Calculated properties

| formula | space group | case | theory | remark | result |
|---|---|---|---|---|---|
| titanium vanadium carbide (Ti₅VC₄) | C2/m, monoclinic | Zn interstitial | DFT (r2SCAN) | with a doubt in its output | interstitial zinc binding energy -2.77 eV |
| KAlSb4 | Pnma | - | DFT (r2SCAN) | - | magnetization M 0.0 μ_B/atom |